Compound  Space group  Functional  Volume per atom [Å³ per atom]
CaCl3Hg  R3c, #161  PBEsol  27.6